DFT results

formula  space group  method  effective mass of holes in the a–b plane [mₑ]  hole effective mass along the c axis [mₑ]
Pb2ZrTiO6  R3  r2SCAN meta-GGA  0.94  1.1